compound; case; functional; remark; elastic constant C11 [GPa]; elastic constant C12 [GPa]; elastic constant C13 [GPa]; elastic constant C33 [GPa]; elastic constant C44 [GPa]
Be-Ge co-doped wurtzite GaN with 8.33% Be and 8.33% Ge on the cation sites; fully relaxed, single Ga₄₀Be₄Ge₄N₄₈ SQS, single domain; PBEsol; not checked against measurements; 347; 125; 90; 377; 93